Computed values

Ta2TeSe2 in P21/m | r2SCAN+rVV10 | modulus of rigidity: 49 GPa | elastic modulus: 123 GPa